{"compound": "C6H22N2O6P2", "space_group": "P21/c", "method": "rVV10", "computed band gap [eV]": 6.06}
{"compound": "Ni2Rh4WTa", "space_group": "C2, No. 5", "method": "PBEsol", "volume [Å3/atom]": 13.4}
{"compound": "NbSnVS6", "space_group": "Cm, No. 8", "method": "MS-B86bl", "magnetization M [μB/atom]": 0.21}
{"compound": "β-W", "system": "-2% uniaxial deformation along [111]", "method": "PBEsol", "elastic strain energy [meV/atom]": 6.649, "uniaxial tensile stress (negative in compression) [GPa]": -6.101}
{"compound": "Zn6Cu4PdCo", "space_group": "I4/mmm, No. 139", "method": "HISS", "electronic DOS in a window of about ±0.4 eV centered on the Fermi energy [states/eV per atom]": 0.211}
{"compound": "Cu3Ni2Co2", "space_group": "Imm2, No. 44", "system": "-1.5% uniaxial deformation along [001]", "method": "HSE06", "electronic DOS in a window of about ±0.2 eV centered on the Fermi energy [states/eV per atom]": 0.338, "electron spin polarization in an energy window around EF [%]": -33.60, "largest atomic spin magnetic moment [Bohr magnetons]": 2.204}
{"compound": "NaRuS2", "space_group": "P-3m1", "method": "HSE06", "remark": "without LO-TO splitting", "maximum zone-center phonon frequency (no LO-TO splitting) [cm^-1]": 325}
{"compound": "SrGe2P2", "space_group": "R-3m, No. 166", "system": "-0.75% uniaxial deformation along [0001]", "method": "LDA", "electronic DOS in a window of about ±0.2 eV centered on the Fermi energy [states/eV per atom]": 0.067}
{"compound": "WHfO5", "space_group": "C2/m, No. 12", "method": "r2SCAN", "orientationally averaged effective hole mass (harmonic average) [mₑ]": 2.185}
{"compound": "Al4CoIr5", "space_group": "P4/mmm, No. 123", "method": "PBEsol", "volume [Å3/atom]": 13.2}
{"compound": "AlV3Mn2S8", "space_group": "R-3m, No. 166", "method": "PET-OMat-S (machine-learned potential)", "arithmetic mean of the Voigt and Reuss shear moduli [GPa]": 18.00, "VRH-averaged elastic modulus E [GPa]": 50.09, "stiffness matrix element C11 [GPa]": 96.43, "stiffness matrix element C12 [GPa]": 69.33, "stiffness matrix element C13 [GPa]": 58.38, "stiffness matrix element C33 [GPa]": 130.4}
{"compound": "Zn3Hg3S2Se4", "space_group": "Cm, No. 8", "method": "r2SCAN", "effective mass of electrons [mₑ]": 0.07}
{"compound": "Te2SeSO8", "space_group": "Cm, No. 8", "system": "+1% uniaxial deformation along [010]", "method": "GW (G₀W₀@r2SCAN)", "computed minimum vertical band gap [eV]": 4.667}
{"compound": "ordered In0.2Ga0.2Al0.6Sb", "space_group": "R3m, No. 160", "system": "R3m chemical order, 29% hetero-pairs", "method": "r2SCAN", "volume [Å3/atom]": 30.5}
{"compound": "Au3Co3Fe", "space_group": "Cm, No. 8", "system": "+3% uniaxial deformation along [100]", "method": "r2SCAN", "volume [Å3/atom]": 14.3}
{"compound": "LuFeGe2", "space_group": "Cmcm", "method": "r2SCAN", "volume [Å3/atom]": 17.2}
{"compound": "Al4CuPtCa2", "space_group": "Amm2, No. 38", "system": "in the Ba2PtCuAl4 lattice", "method": "r2SCAN", "computed band gap [eV]": 0.00}
{"compound": "MnNa2F6", "space_group": "P-31m, No. 162", "system": "↑↓↑↓ spin stacking of (10-10) planes", "method": "LDA", "remark": "doubtful: it includes the strain energy of another functional's geometry", "energy difference ΔE with respect to the ferromagnetically initialised state [meV per Mn atom]": 0.24}
{"compound": "W3Ru4Ti", "space_group": "I4/mmm", "method": "PBEsol", "volume [Å3/atom]": 14.5}
{"compound": "Ni2CoMo3Si3", "space_group": "P3m1, No. 156", "method": "MACE-MPA-0 (machine-learned potential)", "arithmetic mean of the Voigt and Reuss shear moduli [GPa]": 31.24, "VRH-averaged elastic modulus E [GPa]": 88.49, "stiffness matrix element C11 [GPa]": 214.8, "stiffness matrix element C12 [GPa]": 151.6, "stiffness matrix element C13 [GPa]": 158.7, "stiffness matrix element C33 [GPa]": 220.9}
{"compound": "C16H12O2Se9", "space_group": "P-1, No. 2", "method": "rVV10", "lowest q = 0 optical phonon frequency ν_opt (minus sign if imaginary) [cm^-1]": 23.09}
{"compound": "SnAgNi2", "space_group": "Ama2, No. 40", "system": "at 2 GPa", "method": "PBEsol", "volume [Å3/atom]": 14.1}
{"compound": "Mo5Al2C2N", "space_group": "R-3m", "method": "LDA", "remark": "doubtful: it includes the strain energy of another functional's geometry", "formation enthalpy [eV atom⁻¹]": -0.20}
{"compound": "VCo3", "space_group": "Pm-3m", "system": "+2.4% biaxial strain in the (001) plane, other dimensions held", "method": "r2SCAN", "electronic DOS in a window of about ±0.2 eV centered on the Fermi energy [states/eV per atom]": 0.722, "Fermi velocity averaged over the Fermi surface [10⁵ m/s]": 2.872, "elastic strain energy [meV/atom]": 22.07, "half-trace of the in-plane stress tensor (compression negative) [GPa]": 13.27}
{"compound": "chalcopyrite AlLiTe2", "method": "HSE06@PBE", "computed minimum vertical band gap [eV]": 2.976}
{"compound": "Ga2Ba3O6", "space_group": "I4/mmm, No. 139", "system": "at 10 GPa", "method": "r2SCAN", "change in cell volume [%]": -7.352}
{"compound": "Pd2Co3Ru2", "space_group": "C2/m, No. 12", "system": "in the Fe2Co3Pd2 lattice", "method": "PBEsol", "electronic DOS in a window of about ±0.2 eV centered on the Fermi energy [states/eV per atom]": 1.275, "electron spin polarization in an energy window around EF [%]": -13.72, "largest atomic spin magnetic moment [Bohr magnetons]": 1.573}
{"compound": "AgNbHfMg", "space_group": "P4mm, No. 99", "method": "r2SCAN", "optical reflectance for 589 nm light [%]": 63.23, "index of refraction n for 589 nm light": 2.462, "Im(ñ) at 589 nm": 3.847, "index of refraction n for 193 nm light": 1.196, "Im(ñ) at 193 nm": 1.911}
{"compound": "CoPtNi2Ag4", "space_group": "I4mm", "method": "r2SCAN", "magnetization M [μB/atom]": 0.38}
{"compound": "AgGdOSe", "space_group": "P4/nmm, No. 129", "system": "biaxial ε∥ = +1.5%, (001) plane", "method": "r2SCAN", "magnetization M [μB/atom]": 1.75}
{"compound": "monoclinic CBr4", "system": "at 2 GPa", "method": "PET-OMAD-S+D3(BJ) (machine-learned potential)", "remark": "without LO-TO splitting", "maximum zone-center phonon frequency (no LO-TO splitting) [cm^-1]": 654}
{"compound": "C3Cl3N3", "space_group": "C2/c", "system": "at 8 GPa", "method": "LDA", "orientationally averaged effective hole mass (harmonic average) [mₑ]": 1.315}